crystal & space group & functional & average of the 6 shortest interatomic distances from the Cu site [Å] \\
\hline
CuWSe$_{4}$ (copper tungsten selenide) & P2/m & rev-vdW-DF2 & 2.579 \\
tolbachite (copper dichloride) & C2/m & rev-vdW-DF2 & 2.517 \\
CuSnAl$_{4}$O$_{8}$ (copper tin aluminum oxide) & C2/m & PBEsol & 2.175 \\
copper(II) metavanadate & C2/m & PBE & 2.137 \\
CuP2VSe6 & C2 & rev-vdW-DF2 & 2.649 \\